First-principles data

formula, space group, system, method, result
SnHgS2, "P4mm, no. 99", -, vdW-DF-cx, ΔH_f -0.27 eV atom⁻¹
RuPtCu2Al8, "C222, no. 21", -0.75% isotropic strain within the (001) plane, PBE, electronic density of states near the Fermi level (within about 0.4 eV) 0.422 states/eV per atom